Calculations on an unsupported 6-cation-layer Hf$_{0.5}$Zr$_{0.5}$O$_2$ (001) slab cleaved from the monoclinic P21/c phase (interleaved Hf and Zr planes, top and bottom surfaces each with 4 H$_2$O adsorbed per 27 Å² cell) with one-shot HSE06 on r2SCAN+rVV10 orbitals and geometries (remark: this method missed its lab check; some molecules are loosely bound and turn easily; sensitive to the arrangement of H; the k-mesh can miss a band edge) yield an ionisation energy from the bulk band edge (face with the higher vacuum level) of 7.50 eV and an ionization energy from the bulk VBM at the surface with the lower vacuum level of 6.06 eV. Calculations on a Zn atom (bonded to 4 O at 1.93 to 2.09 Å) (the lower in coupling of 2 such) in amorphous 1:1:2 indium-gallium-zinc oxide (quenched sample no. 6, free of defects) with r²SCAN (remark: such values missed their lab check; a learned potential made the glass) yield a ⁶⁷Zn quadrupole coupling C_Q (eQV_zz/h) of 18.3 MHz and a quadrupolar asymmetry of 0.37. With harmonic transition-state theory on rev-vdW-DF2, we obtain for CH$_4$(ads) → CH$_3$(ads) + H(ads) on NiSi(010) (Ni/Si termination, b < a < c) (remark: this method missed its lab check on barriers) a log10 k$_{fwd}$ (s⁻¹) at 200 °C of -1.8, a log10 k$_{fwd}$ (s⁻¹) at 300 °C of 0.3, a log10 k$_{fwd}$ (s⁻¹) at 400 °C of 1.7, a log10 of the reverse rate constant in s⁻¹ at 300 °C, per site at unit coverages of -2.2 and a log₁₀ of the surface reaction probability per collision from the gas phase at 300 °C of -11.2. Calculations on the 8-formula-unit perovskite BaTiO$_3$ cell containing 2 Ta in place of Ti and 1 vacant Ba site (lowest-energy configuration found, zero stress, space group Cm, pseudocubic axes with a ≤ b ≤ c) with PBEsol on r2SCAN+rVV10 geometries (remark: this method missed its lab check) yield an optical relative permittivity parallel to a of 5.87, an ε$_∞$ along b of 5.87 and a high-frequency relative permittivity parallel to the c axis of 5.69. Calculations on an In atom (bonded to 6 O at 2.13 to 2.34 Å) (the higher in coupling of 2 such) in amorphous 5:1:3 indium-gallium-zinc oxide (quenched sample no. 2, free of defects) with HSE06 on r2SCAN geometries (remark: such values missed their lab check, which had only other elements; a learned potential made the glass) yield a ¹¹⁵In nuclear quadrupole coupling constant (C_Q) of 154 MHz. Calculations on the W$_{i}$ defect in B-tantalum(V) oxide with r²SCAN (remark: the spin is unsure; a lower state may be missing) yield a number of unpaired electrons in the +6 charge state of 0.0, a number of unpaired electrons in the +5 charge state of 1, a number of unpaired electrons in the +2 charge state of 0.0, a number of unpaired electrons in the +1 charge state of 1, a number of unpaired electrons in the 0 charge state of 0.0 and a W local moment for q = +5 (PAW sphere) of 0.72 μB. Calculations on the gas-phase reaction IrCp(C2Me2)(CO) → IrCp(C2Me2) + CO (C2Me2: 2-butyne) with a collision-limit estimate on ωB97M(2)//PBE0-D3(BJ) (remark: not checked against measurements) yield a log10 of the upper-bound first-order rate constant (s⁻¹) in the high-pressure limit at 200 °C of 6.6, a log10 of the upper-bound first-order rate constant (s⁻¹) in the high-pressure limit at 300 °C of 8.6 and a log10 of the upper-bound first-order rate constant (s⁻¹) in the high-pressure limit at 400 °C of 9.9. Calculations on the etch step *Hf + *OH + HCl(g) → *Hf-Cl + H2O(g) (HCl turning OH into H2O) on monoclinic HfO$_2$($\bar{1}$11) hydroxylated with 2.3 terminal OH, 2.3 bridging OH and 2.3 H$_2$O per nm² (1.31 nm² surface cell) with HSE06-D3(BJ)//r2SCAN+rVV10 (remark: not checked against measurements) yield a ΔE (separated reactants → separated products) of -0.55 eV, a final-state energy before desorption, relative to the separated reactants of -1.62 eV and a product desorption energy of 1.06 eV. Calculations on tetragonal AgRbF$_3$ (I4/mcm) (relaxed using the r2SCAN functional) with PBEsol yield a ρλ along the a axis at constant λ of 41.9 ×10⁻¹⁶ Ω m², a resistivity–mean free path product for transport along c, constant-λ approximation of 22.4 ×10⁻¹⁶ Ω m² and a ρ×λ figure of merit (constant mean free path, from the isotropic average of the conductivity tensor) of 32.5 ×10⁻¹⁶ Ω m². Calculations on interstitial H in amorphous In-Ga-Zn oxide (In:Ga:Zn = 5:1:6) (charge -1, as a hydroxyl whose O is bonded to In at 2.23 Å, Zn at 2.29 Å, In at 2.34 Å, with the next O 1.93 Å from H) with r²SCAN (remark: a learned potential made the glass; this method's wavenumbers just missed their lab check) yield a harmonic ν(O-H) of 3446 cm-1, an oxygen–hydrogen bond length of 0.981 Å and a H Bader charge of 0.60 e. Calculations on Cr on Si's site in beta-Si3N4 (P63/m) (charge -1, spin 3/2, about Cs symmetry, nucleus: Si with 4 N at 1.68 to 1.75 Å, 3.01 Å from the atom with the most spin) with PBEsol on HSE06 geometries (remark: the isotropic part lacks core polarization) yield a ²⁹Si Fermi contact term of -6.88 MHz and an A$_{dip}$(²⁹Si) (A∥ = A$_{iso}$ + 2A_dip) of -0.62 MHz. With r²SCAN, we obtain for Ti2SnC MAX phase (P63/mmc) (remark: not checked against measurements) an electron-phonon mass enhancement parameter λ of 0.266, a λ$_{tr}$ along the a axis of 0.300, a λ$_{tr}$,c of 0.299 and an ω$_{log}$ of 28.7 meV. With scalar-relativistic r2SCAN, we obtain for a two-atom system of uncharged Ar and Zr in free space (in the lowest electronic state located) an E$_{HOMO}$ at R = 0.6 Å of -3.57 eV, an E$_{HOMO}$ at R = 0.7 Å of -3.62 eV, an E$_{HOMO}$ at R = 0.8 Å of -3.78 eV, an E$_{HOMO}$ at R = 0.9 Å of -3.87 eV, an E$_{HOMO}$ at R = 1 Å of -3.70 eV and an E$_{HOMO}$ at R = 1.1 Å of -3.89 eV. With r2SCAN+rVV10, we obtain for Gd,Ta-codoped polar orthorhombic ZrO$_2$ (Pca2₁) with 6.25% Gd and 6.25% Ta on the cation sites (no applied stress, one SQS realization with cell contents Zr$_{28}$Gd$_2$Ta$_2$O$_{64}$) an effective coordination number around O of 3.3 and a mean bond length at O sites of 2.142 Å. Calculations on the reaction Si-C + HF → Si-F + H-C of one molecule with one Si-C bond in amorphous SiCN:H with a hydrogen content of 39 at.% (simulation cell Si$_{36}$N$_{22}$C$_{28}$H$_{54}$) (scissile bond of 1.92 Å chosen to give a low-energy transition structure, attacked Si center bearing 2 N and 2 C, departing C bearing 1 H and 3 Si, angled 93°, 102° and 146° from that bond) with PBE0-D3(BJ) on r2SCAN+rVV10 geometries (remark: the same calculation in r2SCAN+rVV10 missed its lab check on reaction energies; the glass is a bond-switching model) yield an energy of the product minus that of the free molecule plus the empty glass of -1.67 eV. With rev-vdW-DF2, we obtain for 5-ML WS$_2$ with AbA/BaB/AcA/CbC/BcB interlayer registry (site letters run upward through the stack, cations lowercase and anions uppercase) (remark: not checked against measurements) a VB edge position relative to E$_{vac}$ on the upper side of -5.407 eV and a conduction band minimum relative to the top vacuum level of -4.368 eV. Calculations on the Co$_{Si}$ defect in 4H-carborundum (4H polytype, charge 0, spin 1/2, on the hexagonal site of Si, about Cs symmetry, nucleus: Si with 4 C at 1.88 to 1.89 Å, 3.12 Å from the atom with the most spin, mean of 3 alike) with PBEsol on HSE06 geometries (remark: may be spin-contaminated; the isotropic part lacks core polarization) yield a ²⁹Si Fermi contact term of -20.3 MHz and an A$_{dip}$(²⁹Si) (A∥ = A$_{iso}$ + 2A_dip) of -1.72 MHz. Calculations on NH$_3$ precursor or reactant on an unpassivated monoclinic WO$_3$(001) surface (molecularly adsorbed at 0.92 per nm²) with HSE06-D3//r2SCAN+rVV10 yield an energy of adsorption, negative when adsorption is favorable of -1.40 eV. With ωB97M-V//ωB97X-D3(BJ), we obtain for the pre-reactive complex for the silylation reaction RuCl₂(CO)₃ + SiH₄ → Ru(SiH₃)Cl(CO)₃ + HCl in the gas phase (in the singlet electronic state) (remark: not checked against measurements) an enthalpy change from the free reactants at 298 K of -69.7 kJ mol⁻¹. With r2SCAN+rVV10//rev-vdW-DF2, we obtain for a (100)-oriented cubic AlPd surface (P2$_1$3) (outer planes as cut: AlPd/AlPd/Al/Pd at depths of 0.0/1.5/2.4/2.5 Å) (remark: not checked against measurements) a work function of 4.60 eV. Calculations on gaseous BH3(NH3)⁺ (doublet, cation of: amminetrihydridoboron) with ωB97X-D3(BJ) yield a shortest B–H bond length (central atom to ligand) of 1.178 Å, a maximum centre-to-ligand B–H distance of 1.274 Å, an internuclear separation R(B–N) of 1.558 Å, a H-B-H bond angle (min.) of 55 °, a largest ∠H–B–H of 120 ° and a smallest ∠(H–B–N) of 114 °. Calculations on [Cu(SO$_4$)(H$_2$O)$_3$]- in aqueous media (roughly tetrahedral, singlet, ligand bound by 1 sulfuryl O; ligand, in any protonation state: sulfate) with ωB97M-V/SMD//B3LYP-D4 with no outer waters yield a Wiberg bond order from Cu to the ligand's sulfuryl O of 0.18, a lowest Cu–OH2 Wiberg bond index of 0.06 and a maximum copper–water bond order (Wiberg) of 0.15. Calculations on the reaction SiMe3(NMe2) → C5H14NSi* + H* (by C-H scission; SiMe3(NMe2) = (dimethylamino)trimethylsilane) on bare Cu(100) surface (lateral cell area 1.01 nm², under 10 Pa of gas) with transition-state theory on optB88-vdW//r2SCAN+rVV10 (remark: r2SCAN+rVV10 missed its lab check on sticking probabilities; assumes that the H is carried off) yield a log10 of the net rate per site in s⁻¹ at 150 °C, for this reaction in the absence of competing ones of -5.6, a log10 of the net rate per site in s⁻¹ at 250 °C, for this reaction in the absence of competing ones of -4.8, a log10 of the net rate per site in s⁻¹ at 350 °C, for this reaction in the absence of competing ones of -4.3 and a log10 of the net rate per site in s⁻¹ at 450 °C, for this reaction in the absence of competing ones of -3.9. Calculations on an O vacancy near the interface of Hf$_{0.5}$Zr$_{0.5}$O$_2$/SiO$_2$ on Si(001) (1.7 Å into the amorphous SiO2 from interface 3, the second interface of SiO2 with Hf0.5Zr0.5O2, at a site bonded to 2 Si) with HSE06 (remark: one site in one model; one charge is only metastable; this method missed its lab check; includes rebonding) yield a ΔQ (+1/0) of 10.4 amu^½ Å.